Computed values

## Fr2NaInF6 in Fm-3m
LDA+SOC results
CBM effective mass: 0.43 m₀